{"formula": "IrPt₄Pd₃ intermetallic", "sg": "I4/mmm", "case": "(100) surface, 5.8 Å film", "xc": "PBEsol", "work function φ [eV]": 5.52}
{"formula": "TiV4W", "sg": "F-43m", "case": "Cr substituting for W, 1 in 4", "xc": "BLYP", "mean density of states in a window of roughly ±0.4 eV centred on EF [states/eV per atom]": 1.368}
{"formula": "barium magnesium sulfide BaMgS₂", "sg": "Pnma", "case": "(100) surface, 7.1 Å film", "xc": "HISS+SOC", "remark": "doubtful: it includes the strain energy of another functional's geometry", "specific surface energy [J/m^2]": 0.60}
{"formula": "cesium magnesium thallium chloride CsMgTlCl₆", "sg": "P312", "xc": "PBEsol", "elastic stiffness coefficient c33 [GPa]": 18.20, "elastic stiffness coefficient c44 [GPa]": 6.23, "VRH Poisson's ratio": 0.327, "polycrystalline longitudinal sound velocity [km s⁻¹]": 2.760, "vt (polycrystal) [km s⁻¹]": 1.399, "θD from elastic constants [K]": 146.2}
{"formula": "Sr₃CaZn₂ intermetallic", "sg": "P4/mmm", "case": "neutral N interstitial (Nᵢ), 24-atom cell", "xc": "r²SCAN+SOC", "mean density of states in a window of roughly ±0.4 eV centred on EF [states/eV per atom]": 0.721}
{"formula": "Ba3FeN3", "sg": "P63/m", "case": "S substituting for N, 1 in 12", "xc": "HSE12s", "cell spin magnetic moment [μB]": 0.973}
{"formula": "Hf10In3Sb3", "sg": "P-62m", "xc": "r²SCAN", "lattice constant a [Å]": 8.398, "c [Å]": 5.698}
{"formula": "BNbO₄", "sg": "F4̄3m", "case": "P incorporated on the O sublattice (P_O), 1 in 16", "xc": "SevenNet-0 (machine-learned potential)", "substitution energy [eV]": 4.97}
{"formula": "zirconium titanium hydride ZrTi₂H₄", "sg": "Fd3̄m", "case": "Sn incorporated on the Ti sublattice (Sn_Ti), 1 in 16", "xc": "r²SCAN+SOC", "substitution energy [eV]": -0.53}
{"formula": "cadmium selenide CdSe", "sg": "P4₂/mnm", "case": "(001) surface, 8.6 Å film", "xc": "LDA", "remark": "doubtful: it includes the strain energy of another functional's geometry", "specific surface energy [J/m^2]": 0.46}
{"formula": "trirutile Ta₂VO₆", "case": "Co incorporated on the vanadium sublattice (Co_V), 1 in 4", "xc": "PBEsol", "remark": "not the ground state; doubtful: the moment doesn't fit the electron count, so bands are partly filled on this k-mesh", "cell spin magnetic moment [μB]": 10.35, "maximum local spin moment [μB]": 2.048}
{"formula": "copper aluminum selenide CuAl₂Se₄", "sg": "I4̄2m", "case": "(101) surface, 14.3 Å film", "xc": "optB86b-vdW", "remark": "doubtful: it includes the strain energy of another functional's geometry", "specific surface energy [J/m^2]": 0.75}
{"formula": "Co₈NiAg intermetallic", "sg": "P3m1", "xc": "PET-OMat-S (machine-learned potential)", "VRH shear modulus G [GPa]": 74.16, "Young's modulus (Voigt–Reuss–Hill average) [GPa]": 194.4, "elastic stiffness coefficient c11 [GPa]": 298.1, "elastic stiffness coefficient c12 [GPa]": 137.1, "elastic stiffness coefficient c13 [GPa]": 92.18, "elastic stiffness coefficient c33 [GPa]": 304.0}
{"formula": "lanthanum gold oxide LaAuO", "sg": "P4/nmm", "xc": "AM05", "remark": "doubtful: it includes the strain energy of another functional's geometry", "ΔHf [eV per atom]": -2.14}
{"formula": "CoNi₂AgAl₄ intermetallic", "sg": "P4/mmm", "case": "neutral vacancy on the Ni sublattice (V_Ni), 32-atom cell, from the pure elements", "xc": "r²SCAN", "defect formation energy [eV]": 1.34}
{"formula": "radium zirconium oxide Ra₂ZrO₄", "sg": "I4/mmm", "xc": "PET-MAD-S 1.6 (machine-learned potential)", "VRH shear modulus G [GPa]": 47.16, "Young's modulus (Voigt–Reuss–Hill average) [GPa]": 121.0, "elastic stiffness coefficient c11 [GPa]": 187.1, "elastic stiffness coefficient c12 [GPa]": 49.52, "elastic stiffness coefficient c13 [GPa]": 54.01, "elastic stiffness coefficient c33 [GPa]": 148.0}